DFT results

- cubic RuAl (Pm-3m, #221), vacancy-mediated migration of La, starting from La on Ru's site and a vacancy of Ru, whose lowest pair has La moved to Al's site, rich limits set by the pure elements or spontaneous vacancies, ignoring other compounds: PBEsol on r2SCAN geometries (remark: the same calculation in r2SCAN missed its lab check; an upper bound; diffusion in real samples may be far faster) activation energy of diffusion with equilibrium vacancies (Ru-rich) 3.74 eV, activation energy of diffusion with equilibrium vacancies (Al-rich) 2.49 eV
- Nb4N3 (I4/mmm), Ir migration by the vacancy mechanism, on Nb's site, paired with a vacancy of Nb, rich limits set by the pure elements or spontaneous vacancies, ignoring other compounds: RPBE on r2SCAN geometries (remark: the same calculation in r2SCAN missed its lab check; diffusion in real samples may be far faster) activation energy of diffusion with equilibrium vacancies (Nb-rich) 4.28 eV, activation energy of diffusion with equilibrium vacancies (N-rich) 2.91 eV
- PtAl2 (Fm-3m), V migration by the vacancy mechanism, on Al's site, paired with a vacancy of Al, rich limits set by the pure elements or spontaneous vacancies, ignoring other compounds: optB86b-vdW on r2SCAN geometries (remark: the same calculation in r2SCAN missed its lab check; diffusion in real samples may be far faster) activation energy of diffusion with equilibrium vacancies (Pt-rich) 1.95 eV, activation energy of diffusion with equilibrium vacancies (Al-rich) 3.28 eV
- Pd2Si (P-62m), Co migration by the vacancy mechanism, on Pd's site, paired with a vacancy of Pd, rich limits set by the pure elements or spontaneous vacancies, ignoring other compounds: PBEsol on r2SCAN geometries (remark: the same calculation in r2SCAN missed its lab check; a lower path may be missing; diffusion in real samples may be far faster) activation energy of diffusion with equilibrium vacancies (Pd-rich) 3.34 eV, activation energy of diffusion with equilibrium vacancies (Si-rich) 2.19 eV
- Ti2AlN (P63/mmc), Hf migration by the vacancy mechanism, on Al's site, paired with a vacancy of Al: RPBE on r2SCAN geometries (remark: the same calculation in r2SCAN missed its lab check; an upper bound; diffusion in real samples may be far faster) activation energy of diffusion with equilibrium vacancies (against bulk Al) 3.69 eV
- WSi2 (I4/mmm), Zr migration by the vacancy mechanism, on W's site, paired with a vacancy of W, rich limits set by the pure elements or spontaneous vacancies, ignoring other compounds: optB86b-vdW on r2SCAN geometries (remark: the same calculation in r2SCAN missed its lab check; may not be converged with the cell's size; an upper bound; diffusion in real samples may be far faster) activation energy of diffusion with equilibrium vacancies (W-rich) 9.38 eV, activation energy of diffusion with equilibrium vacancies (Si-rich) 8.46 eV
- hexagonal V2AlC (P63/mmc, #194), vacancy-mediated migration of Ca, on Al's site, paired with a vacancy of Al: RPBE on r2SCAN geometries (remark: the same calculation in r2SCAN missed its lab check; an upper bound; diffusion in real samples may be far faster) activation energy of diffusion with equilibrium vacancies (against bulk Al) 3.22 eV
- hexagonal HfB2 (P6/mmm, #191), vacancy-mediated migration of Sn, on Hf's site, paired with a vacancy of Hf, rich limits set by the pure elements or spontaneous vacancies, ignoring other compounds: optB86b-vdW on r2SCAN geometries (remark: the same calculation in r2SCAN missed its lab check; may not be converged with the cell's size; an upper bound; diffusion in real samples may be far faster) activation energy of diffusion with equilibrium vacancies (Hf-rich) 9.75 eV, activation energy of diffusion with equilibrium vacancies (B-rich) 6.63 eV
- cubic NiAl (Pm-3m, #221), vacancy-mediated migration of Nb, on Ni's site, paired with a vacancy of Ni, rich limits set by the pure elements or spontaneous vacancies, ignoring other compounds: optB86b-vdW on r2SCAN geometries (remark: the same calculation in r2SCAN missed its lab check; an upper bound; diffusion in real samples may be far faster) activation energy of diffusion with equilibrium vacancies (Ni-rich) 3.41 eV, activation energy of diffusion with equilibrium vacancies (Al-rich) 2.35 eV
- hexagonal Os (P63/mmc, #194), vacancy-mediated migration of Be, on Os's site, paired with a vacancy of Os: RPBE on r2SCAN geometries (remark: the same calculation in r2SCAN missed its lab check on differences between solutes) activation energy of diffusion with equilibrium vacancies 5.09 eV, activation energy of diffusion at a fixed vacancy concentration 2.02 eV
- cubic Al (Fm-3m, #225), vacancy-mediated migration of Ag, on Al's site, paired with a vacancy of Al: r2SCAN (remark: this method missed its lab check on differences between solutes) activation energy of diffusion with equilibrium vacancies 1.40 eV, activation energy of diffusion at a fixed vacancy concentration 0.66 eV
- trigonal W2C (P-31m, #162), vacancy-mediated migration of Fe, on W's site, paired with a vacancy of W, rich limits set by the pure elements or spontaneous vacancies, ignoring other compounds: RPBE on r2SCAN geometries (remark: the same calculation in r2SCAN missed its lab check; diffusion in real samples may be far faster) activation energy of diffusion with equilibrium vacancies (W-rich) 3.79 eV, activation energy of diffusion with equilibrium vacancies (C-rich) 3.74 eV
- ScAl (Pm-3m), Re migration by the vacancy mechanism, starting from Re on Sc's site and a vacancy of Sc, whose lowest pair has Re moved to Al's site, rich limits set by the pure elements or spontaneous vacancies, ignoring other compounds: PBEsol on r2SCAN geometries (remark: the same calculation in r2SCAN missed its lab check; diffusion in real samples may be far faster) activation energy of diffusion with equilibrium vacancies (Sc-rich) 2.49 eV, activation energy of diffusion with equilibrium vacancies (Al-rich) 1.56 eV
- NbSi2 (P6222), W migration by the vacancy mechanism, on Nb's site, paired with a vacancy of Nb, rich limits set by the pure elements or spontaneous vacancies, ignoring other compounds: optB86b-vdW on r2SCAN geometries (remark: the same calculation in r2SCAN missed its lab check; diffusion in real samples may be far faster) activation energy of diffusion with equilibrium vacancies (Nb-rich) 8.64 eV, activation energy of diffusion with equilibrium vacancies (Si-rich) 7.04 eV
- hexagonal Hf (P63/mmc, #194), vacancy-mediated migration of Ta, on Hf's site, paired with a vacancy of Hf: r2SCAN (remark: this method missed its lab check on differences between solutes) activation energy of diffusion with equilibrium vacancies 3.53 eV, activation energy of diffusion at a fixed vacancy concentration 1.01 eV
- tetragonal Ru2Al3 (I4/mmm, #139), vacancy-mediated migration of Co, on Al's site, paired with a vacancy of Al, rich limits set by the pure elements or spontaneous vacancies, ignoring other compounds: optB86b-vdW on r2SCAN geometries (remark: the same calculation in r2SCAN missed its lab check; an upper bound; diffusion in real samples may be far faster) activation energy of diffusion with equilibrium vacancies (Ru-rich) 2.58 eV, activation energy of diffusion with equilibrium vacancies (Al-rich) 3.70 eV
- cubic CoSi2 (Fm-3m, #225), vacancy-mediated migration of In, on Si's site, paired with a vacancy of Si, rich limits set by the pure elements or spontaneous vacancies, ignoring other compounds: RPBE on r2SCAN geometries (remark: the same calculation in r2SCAN missed its lab check; may not be converged with the cell's size; diffusion in real samples may be far faster) activation energy of diffusion with equilibrium vacancies (Co-rich) 2.35 eV, activation energy of diffusion with equilibrium vacancies (Si-rich) 2.97 eV
- Ti (P63/mmc), Os migration by the vacancy mechanism, on Ti's site, paired with a vacancy of Ti: RPBE on r2SCAN geometries (remark: the same calculation in r2SCAN missed its lab check on differences between solutes; a lower path may be missing) activation energy of diffusion with equilibrium vacancies 2.71 eV, activation energy of diffusion at a fixed vacancy concentration 0.63 eV
- hexagonal NbN (P-6m2, #187), vacancy-mediated migration of Bi, on N's site, paired with a vacancy of N, rich limits set by the pure elements or spontaneous vacancies, ignoring other compounds: PBEsol on r2SCAN geometries (remark: the same calculation in r2SCAN missed its lab check; an upper bound; diffusion in real samples may be far faster) activation energy of diffusion with equilibrium vacancies (Nb-rich) 5.22 eV, activation energy of diffusion with equilibrium vacancies (N-rich) 7.88 eV
- trigonal Ta2N (P-31m, #162), vacancy-mediated migration of Na, on Ta's site, paired with a vacancy of Ta, rich limits set by the pure elements or spontaneous vacancies, ignoring other compounds: r2SCAN (remark: this method missed its lab check; diffusion in real samples may be far faster) activation energy of diffusion with equilibrium vacancies (Ta-rich) 6.34 eV, activation energy of diffusion with equilibrium vacancies (N-rich) 4.79 eV
- TaC (Fm-3m), Fe migration by the vacancy mechanism, on C's site, paired with a vacancy of C, rich limits set by the pure elements or spontaneous vacancies, ignoring other compounds: optB86b-vdW on r2SCAN geometries (remark: the same calculation in r2SCAN missed its lab check; diffusion in real samples may be far faster) activation energy of diffusion with equilibrium vacancies (Ta-rich) 2.28 eV, activation energy of diffusion with equilibrium vacancies (C-rich) 2.88 eV
- orthorhombic Mo2C (Pbcn, #60), vacancy-mediated migration of Ag, on Mo's site, paired with a vacancy of Mo, axes a < c < b, rich limits set by the pure elements or spontaneous vacancies, ignoring other compounds: optB86b-vdW on r2SCAN geometries (remark: the same calculation in r2SCAN missed its lab check; diffusion in real samples may be far faster) activation energy of diffusion with equilibrium vacancies (Mo-rich) 5.25 eV, activation energy of diffusion with equilibrium vacancies (C-rich) 4.97 eV
- hexagonal TaN (P-6m2, #187), vacancy-mediated migration of Sb, on N's site, paired with a vacancy of N, rich limits set by the pure elements or spontaneous vacancies, ignoring other compounds: RPBE on r2SCAN geometries (remark: the same calculation in r2SCAN missed its lab check; a structure wasn't relaxed in its final electronic state; diffusion in real samples may be far faster) activation energy of diffusion with equilibrium vacancies (Ta-rich) 6.08 eV, activation energy of diffusion with equilibrium vacancies (N-rich) 7.97 eV
- cubic Ag (Fm-3m, #225), vacancy-mediated migration of Cd, on Ag's site, paired with a vacancy of Ag: optB86b-vdW on r2SCAN geometries (remark: the same calculation in r2SCAN missed its lab check on differences between solutes) activation energy of diffusion with equilibrium vacancies 1.56 eV, activation energy of diffusion at a fixed vacancy concentration 0.61 eV
- hexagonal ZrB2 (P6/mmm, #191), vacancy-mediated migration of Fe, on Zr's site, paired with a vacancy of Zr, rich limits set by the pure elements or spontaneous vacancies, ignoring other compounds: RPBE on r2SCAN geometries (remark: the same calculation in r2SCAN missed its lab check; may not be converged with the cell's size; diffusion in real samples may be far faster) activation energy of diffusion with equilibrium vacancies (Zr-rich) 9.52 eV, activation energy of diffusion with equilibrium vacancies (B-rich) 6.53 eV
- tetragonal Ti2CN (I41/amd, #141), diffusion of the Ge_Ti-V_Ti complex, an ordered alloy: PBEsol on r2SCAN geometries (remark: the same calculation in r2SCAN missed its lab check; diffusion in real samples may be far faster) activation energy of diffusion with equilibrium vacancies (against bulk Ti) 9.88 eV
- cubic RuTi (Pm-3m, #221), vacancy-mediated migration of Ta, on Ti's site, paired with a vacancy of Ti, rich limits set by the pure elements or spontaneous vacancies, ignoring other compounds: PBEsol on r2SCAN geometries (remark: the same calculation in r2SCAN missed its lab check; diffusion in real samples may be far faster) activation energy of diffusion with equilibrium vacancies (Ru-rich) 5.40 eV, activation energy of diffusion with equilibrium vacancies (Ti-rich) 6.91 eV
- hexagonal TaSi2 (P6222, #180), vacancy-mediated migration of Sc, on Ta's site, paired with a vacancy of Ta, rich limits set by the pure elements or spontaneous vacancies, ignoring other compounds: r2SCAN (remark: this method missed its lab check; an upper bound; diffusion in real samples may be far faster) activation energy of diffusion with equilibrium vacancies (Ta-rich) 9.11 eV, activation energy of diffusion with equilibrium vacancies (Si-rich) 7.73 eV
- cubic Mo3Si (Pm-3n, #223), vacancy-mediated migration of Ca, on Mo's site, paired with a vacancy of Mo, rich limits set by the pure elements or spontaneous vacancies, ignoring other compounds: RPBE on r2SCAN geometries (remark: the same calculation in r2SCAN missed its lab check; diffusion in real samples may be far faster) activation energy of diffusion with equilibrium vacancies (Mo-rich) 4.40 eV, activation energy of diffusion with equilibrium vacancies (Si-rich) 3.99 eV
- hexagonal Zr (P63/mmc, #194), vacancy-mediated migration of Sc, on Zr's site, paired with a vacancy of Zr: PBEsol on r2SCAN geometries (remark: the same calculation in r2SCAN missed its lab check on differences between solutes) activation energy of diffusion with equilibrium vacancies 2.78 eV, activation energy of diffusion at a fixed vacancy concentration 0.61 eV
- HfC (Fm-3m), Li migration by the vacancy mechanism, on Hf's site, paired with a vacancy of Hf, rich limits set by the pure elements or spontaneous vacancies, ignoring other compounds: RPBE on r2SCAN geometries (remark: the same calculation in r2SCAN missed its lab check; diffusion in real samples may be far faster) activation energy of diffusion with equilibrium vacancies (Hf-rich) 9.63 eV, activation energy of diffusion with equilibrium vacancies (C-rich) 8.51 eV
- hexagonal MoP (P-6m2, #187), vacancy-mediated migration of Ir, on P's site, paired with a vacancy of P, rich limits set by the pure elements or spontaneous vacancies, ignoring other compounds: optB86b-vdW on r2SCAN geometries (remark: the same calculation in r2SCAN missed its lab check; an upper bound; diffusion in real samples may be far faster) activation energy of diffusion with equilibrium vacancies (Mo-rich) 3.17 eV, activation energy of diffusion with equilibrium vacancies (P-rich) 4.54 eV